Calculated properties

1. AlN(0001) with a mixed 3:1 NH2:NH3 termination, one group on every top Al atom, reaction N-H* + HfCp2Me2 → N-Hf(C5H5)Me2* + CpH (HfCp2Me2 = bis(cyclopentadienyl)dimethylhafnium), 1.00 nm² cell, gas at 10 Pa: transition-state theory on HSE06-D3(BJ)//r²SCAN+rVV10 (remark: r2SCAN+rVV10 missed its lab check on sticking probabilities; crowded by its periodic images; other bonds change too; the polar slab has an unscreened field) log10 of the net rate per site in s⁻¹, ignoring competing reactions (150 °C) -23.0, log10 of the net rate per site in s⁻¹, ignoring competing reactions (250 °C) -18.9, log10 of the net rate per site in s⁻¹, ignoring competing reactions (350 °C) -16.1, log10 of the net rate per site in s⁻¹, ignoring competing reactions (450 °C) -14.1
2. Mg-Si co-doped wurtzite GaN with 4.17% Mg and 4.17% Si on the cation sites, stress-free, one quasi-random Ga44Mg2Si2N48 cell, single domain: r²SCAN+rVV10 (remark: not checked against measurements) piezoelectric constant e33 0.82 C/m², piezoelectric constant e31 -0.45 C/m², piezoelectric constant e15 -0.32 C/m², piezoelectric constant e31,f of a clamped film -0.65 C/m²
3. a-Ga-Zn-O (cation ratio Ga:Zn = 5:1), O atom (bonded to 2 Ga and 1 Zn; 2.97 Å from the defect) at interstitial H (charge +1; as a hydroxyl; nearest metals Ga at 2.5 Å, Ga at 2.5 Å, Zn at 2.6 Å, Zn at 2.9 Å and Ga at 3.1 Å): r2SCAN (remark: such values missed their lab check; a learned potential made the glass) quadrupole coupling C_Q of ¹⁷O 4.65 MHz, field-gradient asymmetry η 0.59
4. CH3C(CH3)NH on Si-terminated TaSi2(10-12): rev-vdW-DF2 shortest bond from adsorbate C to surface Si 1.96 Å, shortest bond from adsorbate N to surface Si 1.89 Å, shortest bond from adsorbate N to surface Ta 2.28 Å, C-C bond length within the adsorbate 1.53 Å, C-N bond length within the adsorbate 1.50 Å
5. gas-phase ion-pair formation e⁻ + Zn(CH2Ph)Cl → ZnCl⁻ + CH2Ph⁺ + e⁻: r²SCAN-D4//ωB97X-D3(BJ) (remark: not checked against measurements) thermochemical threshold energy at 0 K 7.72 eV
6. cleavage of free FeH(CO)4⁺ into FeH(CO)3 and CO with the charge remaining on FeH(CO)3: ωB97M-V//ωB97X-D3(BJ) (remark: not checked against measurements; far from the other functionals) dissociation energy at 0 K 0.95 eV
7. bond scission of adsorbed CH2CHCHCH2 that gives CH2CHCCH2* and H* on rhodium (211): rev-vdW-DF2 (remark: this method missed its lab check) activation barrier from the adsorbed reactant 0.96 eV, energy of the transition state relative to the gas-phase reactant -1.93 eV
8. clean Si-Co-Si trilayer-terminated CoSi2(111), C atom (bonded to 3 H and C; C-C 1.48 Å) of intact adsorbed acetylacetone (enol), coverage 0.91 per nm²: PBEsol ΔSCF on r²SCAN+rVV10 geometries (remark: its lab check passed, but had no case like this) core-level C 1s binding energy (from the Fermi level, calibrated to one measured line) 285.14 eV
9. Ca-Ti co-doped wurtzite GaN with 16.7% Ca and 16.7% Ti on the cation sites, stress-free, one quasi-random Ga32Ca8Ti8N48 cell: r²SCAN+rVV10 (remark: not checked against measurements) electromechanical coupling kt² 4.4 %
10. a-InGaO_x (In:Ga = 2:1): r2SCAN (remark: a learned potential made the glass) mean In-O bond length 2.190 Å, mean Ga-O bond length 1.918 Å, mean coordination number of In 5.67, mean coordination number of Ga 4.59, mean coordination number of O 3.54
11. *RuO4 → *RuO3 + *O on RuAl(100) (Al-terminated): rev-vdW-DF2 (remark: the barrier may be too low, as DFT didn't follow the whole path) Ru-O distance in the transition state (breaking bond) 3.14 Å, magnitude of the transition state's imaginary frequency (rigid slab) 57 cm-1, zero-point correction to the forward barrier -0.04 eV
12. clean Si(001)-2×1, with one Ge atom in the nearest like top site that isn't bonded to the site, reaction Si2H6(g) → Si2H5* + H* (dissociative adsorption) at the two atoms of one dimer (bare Si and bare Si), 2.36 nm² cell: r²SCAN+rVV10 zero-point correction to the activation barrier (from the adsorbed state) -0.02 eV, zero-point correction to the transition-state energy (relative to the separated reactants) 0.00 eV, zero-point correction to the adsorption energy before reaction 0.02 eV, zero-point correction to the reaction energy (from the separated reactants to the product) 0.04 eV